Computed values

SiO2(101) (α-cristobalite, 4.9 single silanols/nm²), reaction O-Al(OiPr)2* + H2O → O-Al(OH)(OiPr)* + iPrOH (co-reactant's ligand exchange; following O-H* + Al(OiPr)3 → O-Al(OiPr)2* + iPrOH; the grafted Al is bonded to one O and one OH of the surface), cell area 1.63 nm²; r2SCAN+rVV10 (remark: not checked against measurements); reactant Ead (negative for exothermic adsorption): -1.09 eV; reaction energy with reactants and products at infinite separation: 1.18 eV; E(separated products) − E(separated reactants) at the best site found: 0.14 eV; pre-desorption reaction energy E_rxn (vs. separated reactants): -0.91 eV; desorption energy of the gas-phase product: 2.09 eV
H-Ge(110) surface with each top Ge atom singly terminated, etch step (*Ge)(*GeH)GeF2 + HCl(g) → (*GeH)GeClF2 + *GeH (HCl breaking the Ge-Ge back bond; once the site has reacted with 1 HF), cell area 1.36 nm²; rev-vdW-DF2//r2SCAN+rVV10 (remark: not checked against measurements); initial-state adsorption energy Ead (negative for binding): -0.25 eV; reaction energy from separated reactants to product: -0.63 eV
H-Si(110) surface with each top Si atom singly terminated, etch step (*Si)(*SiH)2Si• + CH2F2(g) → (*Si)(*SiH)2SiF + CH2F(g) (the dangling bond taking F from CH2F2), cell area 1.25 nm²; HSE06-D3(BJ)//r2SCAN+rVV10 with a CCSD(T) cluster correction (remark: not checked against measurements); initial-state adsorption energy Ead (negative for binding): -0.13 eV; ΔE_rxn with reactants and products at infinite separation: -0.60 eV; energy change on forming the adsorbed products from the separated reactants: -0.71 eV; desorption energy of the gas-phase product: 0.11 eV